Computed values

* GaO₃Y (space group R-3c): MACE-MPA-0+D3(BJ) (machine-learned potential) minimum optical phonon frequency ω_min at the Γ point (imaginary modes negative) -89.91 cm⁻¹